Crystal, Space group, System, Theory, Formation energy [eV]
ordered NiTe0.5Se1.5, -, "neutral missing Te atom in a sheet, 36-atom cell, from the pure elements", MACE-MPA-0 (machine-learned potential), 0.6
Ba2MgAu4Si3, P-4m2, "neutral Si vacancy (4-fold site), 40-atom cell, from the pure elements", PET-MAD-S 1.6 (machine-learned potential), 1.1